Computed values

When vanadium on a lattice site in bcc Fe in Im-3m is calculated with PBEsol, the local moment of the impurity atom is -0.8 μB and the ΔM_tot (defective minus pristine cell) is -3.1 μB.

We ran B2GP-PLYP-D3(BJ)//ωB97X-D3(BJ) on gaseous CrCp2 (name: bis(cyclopentadienyl)chromium) and found that its quintet–triplet electronic energy gap (EQ − ET) is 0.40 eV.

When the gas-phase dissociative electron attachment e⁻ + Zr(O)H → ZrO⁻ + H is calculated with CCSD(T)//ωB97X-D3(BJ) (remark: not checked against measurements; some of this molecule's thresholds have a large triples correction), the thermodynamic threshold (T = 0 K) is 1.49 eV.

When an intermediate in the gas-phase exchange of ligands between RhCl3 and AlI3 to give RhCl2I and AlClI2 (spin multiplicity 1, containing both the breaking and the forming bonds) is calculated with ωB97X-D3(BJ), the length of the additional Rh-Al bond between the two reactants is 2.74 angstrom, the bond order (Mayer) of the additional Rh···Al bonding interaction between the reactants is 0.14, the length of the additional Rh-I bond between the two reactants is 2.71 angstrom, the bond order (Mayer) of the additional Rh···I bonding interaction between the reactants is 0.64 and the Hirshfeld fragment charge (first reactant) is -0.29 e.

We ran rev-vdW-DF2 on atomic O on the Rh(111) surface (1.8 O atoms/nm², most stable site) and found that its lowest of the three vibrational frequencies of O (host atoms fixed) is 348 cm^-1, its ν_mid(O) (middle of 3 modes, fixed host) is 357 cm^-1 and its highest of the three O normal-mode frequencies in a rigid host is 474 cm^-1.

We ran r2SCAN with HSE06 band edges on Si in an interstitial position in zinc-blende AlP in F-43m (growth conditions chosen to minimise the dopant's formation energy, Si chemical potential 0 eV referenced to the element) (remark: a lower state may be missing; the guest may have taken a host atom's site; an unsure finite-size correction; not checked against measurements) and found that its ΔEf(q = +4) with the Fermi energy at the VBM is 0.41 eV.

We ran r2SCAN with semicore states on an In atom (bonded to 5 O at 2.02 to 2.26 Å) (the higher in coupling of 2 such) in non-crystalline InGaZnO4 formed by cooling at 3 kelvin per picosecond (pristine, quenched model 5) (remark: such values missed their lab check, which had only other elements; a learned potential made the glass; the sign means little, as η is near 1) and found that its ¹¹⁵In nuclear quadrupole coupling constant (C_Q) is -206 MHz.

When Mg and Si co-doped wurtzite AlN (16.7% and 16.7% of cation sites, respectively) ((0001) film, -1% epitaxial strain, one Al32Mg8Si8N48 SQS supercell) is calculated with PBEsol (remark: the same calculation in r2SCAN+rVV10 missed its lab check), the piezoelectric coupling coefficient kt^2 is 5.5 %.

When Ti2P in P-62m (DFT-r2SCAN optimised crystal structure) is calculated with LAK, the ρ₀λ product along a (constant mean free path approximation) is 20.4 ×10⁻¹⁶ Ω m², the ρ₀λ product along c (constant mean free path approximation) is 23.9 ×10⁻¹⁶ Ω m² and the ρ0λ from the directionally averaged conductivity in the constant-mean-free-path approximation is 21.5 ×10⁻¹⁶ Ω m².

We ran RPBE on Cl substituting for Si at the coincidence interface of B20 CoSi(001) with N-terminated TiN(111) (one solute atom per 1.15 nm², matched at 6:15 surface cells, rotated by 0°, TiN strained by 1.5% and -2.4%) (remark: the same calculation in r2SCAN missed its lab check; an idealized interface, with no sites tried inside the TiN; the host has moments that may be an artifact; the interface was relaxed in a higher electronic state) and found that its ΔW_sep per solute atom (Rice-Wang), solute on the TiN fracture surface, negative for embrittlement is -2.32 eV.

When H2O2 adsorbed on Si(100)-(2×1), with one NH2 and one H on each dimer, and every NH2 on the same side of the row (coverage 0.85 per nm², intact) is calculated with rev-vdW-DF2//r2SCAN+rVV10 (remark: not checked against measurements; at best metastable, as a reacted form is lower in r2SCAN+rVV10), the E_ads (negative for stable adsorption) is -0.62 eV.

We ran HSE06 on an oxygen divacancy in hafnon (HfSiO4) (charge -1, spin 1/2, about C1 symmetry, nucleus: O with 1 Si at 1.62 Å and 2 Hf at 2.23 to 2.27 Å, 2.27 Å from the atom with the most spin) (remark: this charge is never the stable one) and found that its principal component of A(¹⁷O) with the smallest absolute value is -18.2 MHz, its principal component of A(¹⁷O) with the second-largest magnitude is -18.6 MHz, its largest-magnitude principal value of the ¹⁷O hyperfine tensor is -23.2 MHz and its A_iso^core(¹⁷O) is 0.69 MHz.

We ran r2SCAN with HSE06 band edges on Li on the C site in zinc-blende SiC (remark: a further charge may be stable) and found that its upper limit of the stable charge-state range is 3 e and its lowest stable charge state q is 0.00 e.

We ran r2SCAN molecular dynamics on one impact of a neutral 8 eV He atom on pristine tungsten (100) surface (θ = 0° from the surface normal, impact parameter b = 1.36 Å (W, top layer) and 1.23 Å (W, depth 1.5 Å), T_slab = 0 K, depth = 0 at the topmost host atom, negative above) (remark: one trajectory, not a mean) and found that its ΔE_pot(t = 100.5 fs) is 0.75 eV.

When the gas-phase dissociative ionization e⁻ + IrH2Cl2 → IrHCl2⁺ + H + 2 e⁻ is calculated with ωB97M-V//ωB97X-D3(BJ) (remark: not checked against measurements), the thermodynamic threshold (T = 0 K) is 12.46 eV.

We ran r2SCAN+rVV10 on the short-circuited VN(111)/Pca2_1-ZrO2(001)/VN(111) heterostructure with each electrode terminated by its V plane (8 cation layers thick, VN (NaCl structure) strained to the film's in-plane lattice, single-domain state, abrupt interfaces, polarization zero at cubic fluorite) (remark: not checked against measurements) and found that its bulk-averaged out-of-plane polar cation–anion offset Δz_bulk is 0.29 angstrom.

We ran ωB97M-V//ωB97X-D3(BJ) on the gas-phase dissociation GeCl2(NHMe2)⁺ → GeCl2⁺ + HNMe2 (remark: not checked against measurements) and found that its E_diss at 0 K is 2.90 eV.

When the etch step *CoCl + *Cl → CoCl2(g) (the Co is an adatom, and takes Cl from the terrace) on Co(0001) at a terrace loading of 7.1 Cl/nm² (A = 0.84 nm² per surface cell) is calculated with r2SCAN+rVV10, the ZPE correction to the activation energy is -0.01 eV.

When interstitial C at the Σ7 (321)[-111] symmetric tilt grain boundary in CsCl-type NiAl (one solute per 0.92 nm² of boundary area) is calculated with RPBE (remark: not checked against measurements), the Rice-Wang strengthening energy per solute atom (positive = strengthening, negative = embrittling), solute in its most stable site on either fracture surface is 0.05 eV.

We ran ωB97M-V//ωB97X-D3(BJ) on gaseous IrBr(CO)2 (name: bromodicarbonyliridium) and found that its E(cation//cation) − E(cation//neutral) is -0.31 eV and its energy of the optimised anion relative to the vertically formed anion is -0.42 eV.

When Lu8Te in P-62m (r2SCAN structure) is calculated with r²SCAN, the ρ₀λ product along a (constant mean free path approximation) is 46.9 ×10⁻¹⁶ Ω m², the ρ₀λ product along c (constant mean free path approximation) is 10.8 ×10⁻¹⁶ Ω m² and the ρ0λ from the directionally averaged conductivity in the constant-mean-free-path approximation is 22.2 ×10⁻¹⁶ Ω m².

We ran r2SCAN-D4/SMD//B3LYP-D4 with no outer waters on the reaction [ZrF3(OH)2(H2O)]⁻ (octahedral, singlet) → [ZrF3(OH)2]⁻ (trigonal bipyramidal, singlet) in water (water in the balanced reaction taken as liquid) (remark: not checked against measurements) and found that its standard Gibbs energy change (ΔG°, 25 °C) is 11.5 kJ mol⁻¹.

When monoclinic (P21/c) ZrO2 with Be on 9.38% of the cation sites and compensating vacancies on 4.69% of the O sites (stress-free, one quasi-random Zr29Be3O61 cell) is calculated with r2SCAN+rVV10, the average effective coordination number of Be is 3.0, the mean bond distance of Be to its bonded neighbours is 1.553 angstrom, the average effective coordination number of Zr is 6.5, the mean bond distance of Zr to its bonded neighbours is 2.132 angstrom, the average effective coordination number of O is 3.0 and the mean bond distance of O to its bonded neighbours is 2.050 angstrom.

When Nb_Hf in the Ru(0001)/a-HfO2/Ru(0001) stack (2.5 Å from the outermost atomic plane of the electrode at interface 1, coordinated by 5 O and 3 Ru, 10.5×10¹³ cm⁻²) is calculated with PBEsol (remark: one site in one model; not checked against measurements), the formation energy at the electrode's Fermi level (against bcc Nb and hcp Hf) is 2.30 eV.